{"compound": "SiGe3O8", "space_group": "P3, No. 143", "method": "PBEsol", "volume [Å³ per atom]": 16.7}
{"compound": "SrCu2Ga", "space_group": "R-3m, No. 166", "method": "PBEsol", "D(E) averaged from about 0.2 eV below to about 0.2 eV above E_F [states/eV per atom]": 0.468, "average v_F [10⁵ m/s]": 6.444}
{"compound": "AlB2-type zirconium diboride(11-20) slab", "space_group": "P6/mmm, No. 191", "system": "4.7 Å thick film", "method": "PBE", "remark": "doubtful: it includes the strain energy of another functional's geometry", "surface formation energy [J m-2]": 3.29}
{"compound": "Cs2AgAlCl6", "space_group": "Fm-3m, No. 225", "system": "neutral antisite silver on the aluminum sublattice, 40-atom supercell, elemental reference states", "method": "PET-OMat-S (machine-learned potential)", "energy of formation [eV]": 4.30}
{"compound": "MnPSe3 (manganese phosphorus triselenide)", "space_group": "R-3, No. 148", "system": "two-dimensional crystal, 2L", "method": "LDA", "remark": "not the ground state", "D(E) averaged from about 0.2 eV below to about 0.2 eV above E_F [states/eV per atom]": 0.412, "near-E_F spin polarization [%]": 45.70, "largest single-site spin moment (m_max) [μB]": 4.220}
{"compound": "Sn2Pb2Se3S", "space_group": "I4/mmm, No. 139", "method": "PBEsol", "ΔH_f [eV atom⁻¹]": -0.49}
{"compound": "HfSSe", "space_group": "Cm, No. 8", "system": "two-dimensional crystal, 2L", "method": "PBE+D3(BJ)", "cleaving energy [J m-2]": 0.42}
{"compound": "CaTe (calcium telluride)", "system": "thin (110)-oriented layer, around 9 Å in thickness", "method": "HSE06", "theoretical lowest direct bandgap [eV]": 2.641}